DFT results

DFT-HSE06 gives interstitial C near the interface of amorphous SiO2 on amorphous InGaZnO4 (1.4 Å into the amorphous InGaZnO4 from interface 2, bonded to 1 Ga + 2 O at charge +2, bonded to 2 O + 1 Zn at charge 0) (remark: one site in one model; a metastable level; includes a wider rearrangement of the stack; the defect moves or rebonds away from this site; not converged with the cell's size; this method missed its lab check; includes rebonding) a vertical charge transition level above the VBM of amorphous InGaZnO4 (charge +1 → 0) of 3.08 eV, a structural relaxation energy after vertical charging, q = +1 to q = 0 of 1.64 eV, a vertical charge transition level above the VBM of amorphous InGaZnO4 (charge 0 → +1) of 0.20 eV, a structural relaxation energy after vertical charging, q = 0 to q = +1 of 1.23 eV and a ΔQ (+1/0) of 13.4 amu^½ Å.